Simulation summary

Formula; Case; Method; Remark; Infrared intensity (per cell, field normal to the surface) [km/mol]
clean, 2×1-reconstructed (001) face of silicon; "band of the wag of SiH2 bonded to Si (mixed with the wag of H bonded to two Si; one mode per cell) at the reacting site after the step Si2H6(g) → Si2H5* + H* (at the two atoms of one dimer (bare Si and bare Ge)), 2.4 nm² supercell"; r2SCAN+rVV10; "not checked against measurements; this method's intensities are noisy on Si and Ge, and weak ones by twofold or more; the product may have lower forms"; 26